First-principles data

cubic AlCuCo2 [Fm-3m] | r²SCAN-L | ΔE_f: -0.12 eV per atom
hexagonal Cu3CaB2 [P6/mmm] | SevenNet-l3i5 (machine-learned potential) (remark: without LO-TO splitting) | highest-frequency Γ mode without LO–TO splitting: 449 1/cm
monoclinic SrGeNb2O8 [C2/m] | r2SCAN | ε_s: 9.8
tetragonal VLaO4 [I4_1/a] | PBEsol | minimum optical phonon frequency ω_min at the Γ point (imaginary modes negative): 104.1 1/cm | isotropic average of the lattice thermal conductivity tensor at 300 K: 4.620 W/mK | in-plane (⊥ c) lattice thermal conductivity at 300 K: 5.004 W/mK | lattice thermal conductivity parallel to c (300 K): 3.853 W/mK | average lattice thermal conductivity of the isotopically pure crystal at 300 K: 4.623 W/mK
monoclinic ordered PdSi0.75Ge0.25 [Pm] | r2SCAN | mass density: 8.004 g/cm³ | average distance from each atom to its closest neighbor: 2.444 angstrom | cell length a: 5.611 angstrom | b-axis lattice constant: 3.494 angstrom | unit-cell edge length c: 6.164 angstrom | cell angle beta (conventional cell): 90.05 °
rhombohedral ordered Cd0.625Hg0.375Se0.5Te0.5 [R3m] | Stillinger-Weber (force field) | minimum optical phonon frequency ω_min at the Γ point (imaginary modes negative): 18.30 1/cm
tetragonal Al7Ba2Si [P-4m2] | r2SCAN | mass density: 3.501 g/cm³ | average distance from each atom to its closest neighbor: 2.857 angstrom | cell length a: 4.597 angstrom | unit-cell edge length c: 11.03 angstrom | average distance from the Si site to its 4 nearest neighbors: 2.664 angstrom
monoclinic Zn2CdPBr3 [Pm] | PET-OMAD-S+D3(BJ) (machine-learned potential) | ΔE_f: -0.69 eV per atom
Mn2CuGe [P4/mmm] | HSEsol (remark: doubtful: it relaxed to a cell whose proportions differ from the given one's by over 8%) | incompressibility: 91 GPa
MgHgSe2 [P3m1] | DD-RSH-CAM | calculated smallest direct gap: 1.321 eV
trigonal NbSn3S2Se3 [P3m1] | optB88-vdW | calculated E_g: 0.00 eV
tetragonal MoCs2OBr5 [I4mm], -1.5% biaxial strain parallel to (001) | PBEsol+SOC | total magnetic moment per atom: 0.11 μB per atom